crystal & space group & system & functional & remark & strain energy per atom [meV per atom] & σ_uniaxial (tensile > 0) [GPa] \\
\hline
Y3Au2Ga & P4/mmm & -0.75% uniaxial strain along [100] & MACE-MPA-0 (machine-learned potential) & - & 0.334 & -0.613 \\
Cu3Au-type MnNi3 & - & ε_[110] = -1%, uniaxial & HSE12s & doubtful & -124.1 & -0.348 \\